Computed values

[r2SCAN+U] Mn7W(PO4)12 (P1): mean Mn Bader volume = 6.5 Å3, mean W Bader volume = 8.3 Å3, mean P Bader volume = 2.8 Å3, mean O Bader volume = 14.5 Å3
[r2SCAN+rVV10] ordered Sr2Sb0.5As0.5 (P4/mmm, tetragonal): formation enthalpy = -1.03 eV/atom
[r²SCAN] Zn4HfY (Pmmm, orthorhombic): small-sphere absorption in water over the 400–700 nm range = 21 μm²/μm³, small-sphere absorption in water over the 700–1350 nm range = 6.7 μm²/μm³
[r2SCAN+rVV10] Th5PSe4 (I4/mmm): Re(ε) at 633 nm = -7.9, absorptive part ε_2 of the complex permittivity for 633 nm light = 5.2
[r²SCAN] ordered Hf0.75Zr0.25Al2 (P3m1, trigonal): reflectance at a wavelength of 450 nm = 55 %, reflectance at a wavelength of 550 nm = 55 %, reflectance at a wavelength of 633 nm = 55 %, reflectance at a wavelength of 650 nm = 55 %
[r2SCAN+rVV10] C16H13BrN2O3 (Cc, monoclinic): m_n* at 14° to the bc-plane normal = 1.8 m₀, electron effective mass along the b axis = 3.4 m₀, electron effective mass at 14° from the c axis = 16 m₀
[r2SCAN+U] Am2PuO6 (P-3m1, trigonal): partial DOS of Pu 6d states at E_F per eV and Pu atom = 0.025, partial DOS of Pu 5f states at E_F per eV and Pu atom = 0.24, partial DOS of Am 6d states at E_F per eV and Am atom = 0.039, partial DOS of Am 5f states at E_F per eV and Am atom = 1.63, partial DOS of O 2p states at E_F per eV and O atom = 0.25
[r²SCAN] GaCo2La2 (Immm, orthorhombic): elastic shear modulus = 14.4 GPa, Young's modulus = 39.9 GPa, Poisson's ratio σ = 0.38, ρ_calc = 7.39 g cm⁻³, bulk modulus = 55.5 GPa, universal anisotropy index A^U = 2.6
[r2SCAN+U] MnCoBi2O6 (C2/c, monoclinic): size of the spin moment per cobalt atom with spin-orbit interaction included = 2.56 μ_B, size of the spin moment per manganese atom with spin-orbit interaction included = 2.75 μ_B, net μ_spin (SOC) = 5.99 μB per formula unit
[r²SCAN] Al4AuFe3 (P4/mmm, tetragonal): saturation magnetisation μ_0M_s = 0.21 T, spin polarization at the Fermi level = -57 %
[r²SCAN] FeMnV3 (C2/m, monoclinic): local magnetic moment on Mn = 1.09 μ_B, local magnetic moment on Fe = 1.97 μ_B
[r²SCAN] Mo2CrSi6 (C222): mean Mo Bader volume = 14.1 Å3, mean Cr Bader volume = 10.2 Å3, mean Si Bader volume = 12.8 Å3
[r²SCAN] Pt3RhSr2As4 (P-4m2, tetragonal): average Bader charge of Sr = 1.44 e, average Bader charge of Rh = -0.31 e, average Bader charge of Pt = -0.74 e, average Bader charge of As = -0.09 e
[r2SCAN+U+rVV10] LiV2Br8 (C2/m): V/N = 30.7 Å^3/atom
[r²SCAN] LaIn2Sn (P4/mmm): N(E_F) with SOC = 0.50 per eV per atom
[r²SCAN] ZrTiGa (P4/nmm): saturation magnetisation μ_0M_s = 0.18 T, spin polarization at the Fermi level = 13 %
[r²SCAN] SnPt2Se3 (P-3m1, trigonal): Drude plasma frequency = 3.67 eV, rms electron group velocity at E_F = 4.73 ×10⁵ m/s, electrical resistivity times electron MFP = 19.2 ×10⁻¹⁶ Ω m², plasma frequency along the direction where it is lowest = 3.21 eV, maximum plasma energy ħω_p = 3.88 eV, ρλ product along the best axis = 17.5 ×10⁻¹⁶ Ω m²
[r²SCAN] MgCd3(CO3)4 (R-3): mean Mg Bader volume = 4.8 Å3, mean Cd Bader volume = 14.1 Å3, mean C Bader volume = 3.0 Å3, mean O Bader volume = 13.2 Å3
[HSE] MgSr2As2 (Ibam, orthorhombic): computed VBM–CBM gap = 1.90 eV
[r²SCAN] Ga2Pd4MgLa (R-3m, rhombohedral): occupation n_4s per Ga atom = 1.2, occupied Ga 4s band centre relative to E_F = -6.89 eV, occupation n_4p per Ga atom = 2.3, occupied Ga 4p band centre relative to E_F = -3.14 eV
[r²SCAN] CoSrPH (P4/nmm, tetragonal): mean Sr Bader volume = 18.0 Å3, mean Co Bader volume = 12.2 Å3, mean P Bader volume = 21.9 Å3, mean H Bader volume = 11.4 Å3
[r2SCAN+rVV10] SnPuRbS3 (P2_1/m, monoclinic): average Bader charge of Rb = 0.83 e, average Bader charge of Pu = 1.81 e, average Bader charge of Sn = 0.87 e, average Bader charge of S = -1.17 e
[r²SCAN] LaZr2Sn (Cmcm) (remark: metallic, and in good metals electrons carry most of the heat): bulk-to-shear modulus ratio = 1.90, P-wave velocity V_P = 4.17 km s⁻¹, sound velocity v_T (shear mode) = 2.32 km s⁻¹, average sound speed v_avg = 2.58 km s⁻¹, θ_D = 253 K, theoretical minimum κ_L = 0.53 W/m·K
[r²SCAN] BiCaSrSbO6 (P222, orthorhombic): VB1–VB2 splitting = 0.01 eV